Task: estimate the r2SCAN+rVV10 result for the reaction B2H6(g) → BH3* + BH3* (dissociative adsorption; the two halves go to neighbouring atoms of two dimers in one row) at whichever two nearby dimer atoms give the lowest path (bare Ge and bare Ge) on bare germanium (001) wafer surface, 2×1 reconstructed (2.56 nm² supercell).
Answer: d(B–Ge) in the product (shorter of the two new bonds) 2.09 Å and d(B–Ge) in the product (longer of the two new bonds) 2.19 Å